Simulation summary

Q: What does HSE03 give for a neutral Ta-on-P antisite (site 2 of 2) in TaNbP2 [Pc] (32-atom cell)?
A: The calculated gap between filled and empty levels is 0.000 eV.

Q: What does HSE12s give for monoclinic Hf₂MgS₄ (001) [C2/m] (thickness t = 11.0 Å) (remark: doubtful: it includes the strain energy of another functional's geometry)?
A: The surface energy is 1.75 J/m2.

Task: estimate the PBEsol result for N_{O} (site 4 of 8) in monoclinic ordered Hf₀.₅Ti₀.₅NbO₄ [Pm] (1/16 substitution).
Answer: density of states within about 0.4 eV of the Fermi level 0.196 states/eV per atom

Q: What does LDA give for Ge_{Ga} (site 1 of 2) in orthorhombic Al₃Ga₄P₇ [Imm2] (1/8 substitution) (remark: doubtful: it includes the strain energy of another functional's geometry)?
A: The substitution energy is 1.54 eV.